Simulation summary

* ordered Hf<sub>0.5</sub>Zr<sub>0.5</sub>CuSi<sub>2</sub> (P4mm): r²SCAN electron occupation of the 3p subshell per silicon atom 2.9, occupied Si 3p band center relative to the Fermi level -3.26 eV
* LiPaS<sub>4</sub>Sn (Imma): r²SCAN+rVV10 electron occupation of the 6d subshell per protactinium atom 2.7, electron occupation of the 5f subshell per protactinium atom 1.6, protactinium 5f band centre (filled states only, valence band top at zero) -2.12 eV, electron occupation of the 5s subshell per tin atom 1.9, tin 5s band centre (filled states only, valence band top at zero) -4.88 eV, electron occupation of the 5p subshell per tin atom 1.6
* Gd<sub>2</sub>MgTh (P4/mmm): r²SCAN electron occupation of the 5d subshell per gadolinium atom 2.3, occupied Gd 5d band center relative to the Fermi level -1.21 eV, electron occupation of the 4f subshell per gadolinium atom 7.0, occupied Gd 4f band center relative to the Fermi level -5.41 eV, electron occupation of the 6d subshell per thorium atom 3.1, occupied Th 6d band center relative to the Fermi level -1.29 eV
* Li3TlMg4F12 (Im-3): r²SCAN electron occupation of the 6s subshell per thallium atom 1.9, thallium 6s band centre (filled states only, valence band top at zero) -2.01 eV, electron occupation of the 6p subshell per thallium atom 0.5, thallium 6p band centre (filled states only, valence band top at zero) -4.22 eV, electron occupation of the 2p subshell per fluorine atom 5.8, fluorine 2p band centre (filled states only, valence band top at zero) -3.70 eV
* BaRh<sub>2</sub>Sn<sub>2</sub> (I4/mmm): r²SCAN electron occupation of the 5p subshell per tin atom 2.9, occupied Sn 5p band center relative to the Fermi level -2.93 eV
* C<sub>19</sub>H<sub>14</sub>Cl<sub>2</sub>O<sub>2</sub> (P-1): r²SCAN+rVV10 electron occupation of the 2p subshell per carbon atom 2.7, carbon 2p band centre (filled states only, valence band top at zero) -4.88 eV, electron occupation of the 1s subshell per hydrogen atom 0.7, hydrogen 1s band centre (filled states only, valence band top at zero) -6.17 eV, electron occupation of the 2p subshell per oxygen atom 4.2, oxygen 2p band centre (filled states only, valence band top at zero) -4.91 eV
* TaVGeC (P63mc): r²SCAN electron occupation of the 5d subshell per tantalum atom 4.0, occupied Ta 5d band center relative to the Fermi level -3.89 eV, electron occupation of the 3d subshell per vanadium atom 3.9, occupied V 3d band center relative to the Fermi level -2.69 eV, electron occupation of the 4s subshell per germanium atom 1.4, occupied Ge 4s band center relative to the Fermi level -9.19 eV
* PtSSc<sub>4</sub>Se<sub>2</sub> (P2/m): r²SCAN electron occupation of the 5d subshell per platinum atom 8.9, occupied Pt 5d band center relative to the Fermi level -3.91 eV, electron occupation of the 3d subshell per scandium atom 1.9, occupied Sc 3d band center relative to the Fermi level -2.94 eV, electron occupation of the 4p subshell per selenium atom 4.8, occupied Se 4p band center relative to the Fermi level -4.63 eV
* ordered SrMg<sub>0.5</sub>Zn<sub>0.5</sub>Bi<sub>2</sub> (I-4m2): r²SCAN+rVV10 electron occupation of the 3d subshell per zinc atom 10, occupied Zn 3d band center relative to the Fermi level -7.80 eV, electron occupation of the 6s subshell per bismuth atom 1.8, occupied Bi 6s band center relative to the Fermi level -10.92 eV, electron occupation of the 6p subshell per bismuth atom 4.2, occupied Bi 6p band center relative to the Fermi level -2.37 eV
* Bi-2223 (Bi<sub>2</sub>Ca<sub>2</sub>Cu<sub>3</sub>O<sub>10</sub>Sr<sub>2</sub>): r²SCAN+U electron occupation of the 6s subshell per bismuth atom 1.7, occupied Bi 6s band center relative to the Fermi level -10.59 eV, electron occupation of the 6p subshell per bismuth atom 1.6, occupied Bi 6p band center relative to the Fermi level -4.41 eV, electron occupation of the 3d subshell per copper atom 9.2, occupied Cu 3d band center relative to the Fermi level -4.13 eV
* NiFeTe2 (P-4m2): r²SCAN+rVV10 electron occupation of the 3d subshell per nickel atom 8.9, occupied Ni 3d band center relative to the Fermi level -1.79 eV, electron occupation of the 3d subshell per iron atom 6.6, occupied Fe 3d band center relative to the Fermi level -3.18 eV, electron occupation of the 5s subshell per tellurium atom 1.9, occupied Te 5s band center relative to the Fermi level -11.66 eV
* Cs<sub>8</sub>Ga<sub>5</sub>H<sub>15</sub> (Fd-3): r²SCAN electron occupation of the 1s subshell per hydrogen atom 1.3, hydrogen 1s band centre (filled states only, valence band top at zero) -2.49 eV
* AgAl<sub>2</sub>GaSc<sub>4</sub> (R-3m): r²SCAN electron occupation of the 3d subshell per scandium atom 1.9, occupied Sc 3d band center relative to the Fermi level -1.80 eV, electron occupation of the 4d subshell per silver atom 9.7, occupied Ag 4d band center relative to the Fermi level -5.27 eV, electron occupation of the 4s subshell per gallium atom 1.2, occupied Ga 4s band center relative to the Fermi level -6.73 eV
* Br<sub>8</sub>CoFe<sub>2</sub>K (P1): r²SCAN+U+rVV10 electron occupation of the 3p subshell per potassium atom 6.0, potassium 3p band centre (filled states only, valence band top at zero) -12.79 eV, electron occupation of the 3d subshell per cobalt atom 7.3, cobalt 3d band centre (filled states only, valence band top at zero) -4.04 eV, electron occupation of the 3d subshell per iron atom 6.1, iron 3d band centre (filled states only, valence band top at zero) -4.96 eV
* Br<sub>6</sub>CsIn<sub>2</sub>Y (R3): r²SCAN+rVV10 electron occupation of the 4p subshell per bromine atom 5.4, bromine 4p band centre (filled states only, valence band top at zero) -2.25 eV
* ordered ScSb<sub>0.8</sub>As<sub>0.2</sub> (I4/mmm): r²SCAN electron occupation of the 3d subshell per scandium atom 1.8, occupied Sc 3d band center relative to the Fermi level -2.21 eV, electron occupation of the 5s subshell per antimony atom 1.6, occupied Sb 5s band center relative to the Fermi level -9.33 eV, electron occupation of the 5p subshell per antimony atom 4.0, occupied Sb 5p band center relative to the Fermi level -2.48 eV